DFT (r2SCAN) predicts that CsUO3Cl (P21/m) (evaluated at temperature T = 300 K) has a force from third-order IFCs as % of that from second-order IFCs at classical thermal displacements of 16, a % of heat-carrying phonon scattering from 4ph processes of 21 and a percentage of lattice thermal conductivity from wave-like tunnelling of 14. DFT (r2SCAN) gives SrCaZnP2 (Cmc21) (at 300 K) a force from third-order IFCs as % of that from second-order IFCs at classical thermal displacements of 19, a % of heat-carrying phonon scattering from 4ph processes of 5 and a percentage of lattice thermal conductivity from wave-like tunnelling of 6. r2SCAN+U gives ZnCo4O8 (C2/m) (evaluated at temperature T = 300 K) a force from third-order IFCs as % of that from second-order IFCs at classical thermal displacements of 14, a % of heat-carrying phonon scattering from 4ph processes of 14 and a percentage of lattice thermal conductivity from wave-like tunnelling of 6. DFT (r2SCAN) gives Mg2MnN2 (C2/m) (at 300 K) a force from third-order IFCs as % of that from second-order IFCs at classical thermal displacements of 16, a % of heat-carrying phonon scattering from 4ph processes of 8 and a percentage of lattice thermal conductivity from wave-like tunnelling of 2. DFT (r2SCAN) predicts that Ru2ZrSi (Fm-3m) (at 300 K) has a force from third-order IFCs as % of that from second-order IFCs at classical thermal displacements of 10, a % of heat-carrying phonon scattering from 4ph processes of 6 and a percentage of lattice thermal conductivity from wave-like tunnelling of 1. r2SCAN+U gives CuCoO3 (R-3) (evaluated at temperature T = 600 K) a force from third-order IFCs as % of that from second-order IFCs at classical thermal displacements of 18, a % of heat-carrying phonon scattering from 4ph processes of 5 and a percentage of lattice thermal conductivity from wave-like tunnelling of 2. DFT (r2SCAN) gives Ga(IO3)3 (P63) (at 300 K) a force from third-order IFCs as % of that from second-order IFCs at classical thermal displacements of 16, a % of heat-carrying phonon scattering from 4ph processes of 9 and a percentage of lattice thermal conductivity from wave-like tunnelling of 16. DFT (r2SCAN) predicts that SrGa4S7 (Pmn21) (evaluated at temperature T = 300 K) has a force from third-order IFCs as % of that from second-order IFCs at classical thermal displacements of 18, a % of heat-carrying phonon scattering from 4ph processes of 15 and a percentage of lattice thermal conductivity from wave-like tunnelling of 18. r2SCAN+rVV10 gives InS (P63/mmc) (evaluated at temperature T = 600 K) a force from third-order IFCs as % of that from second-order IFCs at classical thermal displacements of 26, a % of heat-carrying phonon scattering from 4ph processes of 24 and a percentage of lattice thermal conductivity from wave-like tunnelling of 1. DFT (r2SCAN) gives 1111-type CaFeAsF (evaluated at temperature T = 300 K) a force from third-order IFCs as % of that from second-order IFCs at classical thermal displacements of 20, a % of heat-carrying phonon scattering from 4ph processes of 11 and a percentage of lattice thermal conductivity from wave-like tunnelling of 2. r2SCAN+rVV10 gives Mg3CdTe4 (P-43m) (evaluated at temperature T = 300 K) a force from third-order IFCs as % of that from second-order IFCs at classical thermal displacements of 23, a % of heat-carrying phonon scattering from 4ph processes of 20 and a percentage of lattice thermal conductivity from wave-like tunnelling of 1. DFT (r2SCAN) predicts that BeP2O6 (P21/c) (at 300 K) has a force from third-order IFCs as % of that from second-order IFCs at classical thermal displacements of 13, a % of heat-carrying phonon scattering from 4ph processes of 22 and a percentage of lattice thermal conductivity from wave-like tunnelling of 15. r2SCAN+U predicts that Mg2VF6 (P42/mnm) (evaluated at temperature T = 600 K) has a force from third-order IFCs as % of that from second-order IFCs at classical thermal displacements of 27, a % of heat-carrying phonon scattering from 4ph processes of 16 and a percentage of lattice thermal conductivity from wave-like tunnelling of 14. DFT (r2SCAN) predicts that alpha-Ta5Si3 (evaluated at temperature T = 300 K) has a force from third-order IFCs as % of that from second-order IFCs at classical thermal displacements of 10, a % of heat-carrying phonon scattering from 4ph processes of 12 and a percentage of lattice thermal conductivity from wave-like tunnelling of 0.00. r2SCAN+rVV10 predicts that Cu2MgSiTe3S (Cm) (evaluated at temperature T = 300 K) has a force from third-order IFCs as % of that from second-order IFCs at classical thermal displacements of 21, a % of heat-carrying phonon scattering from 4ph processes of 14 and a percentage of lattice thermal conductivity from wave-like tunnelling of 1. r2SCAN+U gives TmCrO3 (Pnma) (evaluated at temperature T = 600 K) a force from third-order IFCs as % of that from second-order IFCs at classical thermal displacements of 19, a % of heat-carrying phonon scattering from 4ph processes of 17 and a percentage of lattice thermal conductivity from wave-like tunnelling of 13.